AM05 run on tetragonal V-Mo-Fe compound V₅MoFe₂ (I4/mmm) finished: density of states within about 0.4 eV of the Fermi level = 0.840 states/eV per atom
HSE06 run on rhombohedral Al₇As₃P₂Sb₂ (R3m) finished: calculated widest gap near the Fermi level = 0.935 eV, calculated gap between filled and empty levels = 0.935 eV
r2SCAN+D3(BJ) run on monoclinic H₆Li₂OS₃ (Cm) finished: calculated band gap = 4.1 eV
r²SCAN run on tetragonal InAlS₂ (indium aluminum sulfide) (I4/mcm), (100) slab, film thickness 7.8 Å finished: surface energy = 0.1 J/m2